{"compound": "clean InN(0001)-(2×2) with In adatoms", "system": "neutral Si atom on In's site, periodic surface cell, 1.30 nm²", "method": "r2SCAN+rVV10", "remark": "the polar slab has an unscreened field", "Bader charge of the Si atom (in an adatom's place) [e]": -0.11, "Bader charge of the Si atom (in the top atomic layer (a site that bears an adatom)) [e]": 2.51, "Bader charge of the Si atom (in the top atomic layer (a threefold site)) [e]": 2.95, "net atomic charge of Si from Bader analysis, third layer [e]": 3.10, "q_Bader(Si), fifth atomic layer [e]": 3.10}